cubic ordered Mg0.75Zn0.25S (space group P-43m) | PBEsol | energy of formation -1.26 eV/atom
RbLiWO4 (space group P63) | B1WC | volume 18.3 Å³/atom
Zr2Nb2Cr6CoNi (space group P2/m), on the lattice of Ta2Nb2Cr6CoNi | r2SCAN+rVV10 | density of states within about 0.4 eV of the Fermi level 1.147 states/eV per atom
rhombohedral AlGa4In2P7 (space group R3m), at 1.5 GPa | r2SCAN | volume 21.4 Å³/atom
trigonal SnZrMoSe6 (space group P312) | HSE06 | calculated smallest direct gap 0.511 eV
orthorhombic Os4Sr2GeP3 (space group Amm2), on the lattice of Sr2Fe4GeP3 | r2SCAN | density of states within about 0.2 eV of the Fermi level 0.392 states/eV per atom
monoclinic ordered Ga0.25Al0.75P0.5Sb0.5 (space group Cm), +1% biaxial strain in the (001) plane | HSE06 | calculated band gap 0.94 eV
tetragonal GaNiZr4 (space group P4/mcc), at 6 GPa | PBEsol+DMFT | largest lasting moment of a d shell in the paramagnet 0.031 μB | largest instantaneous moment of a d shell 1.039 μB | mass enhancement of the quasiparticles 1.017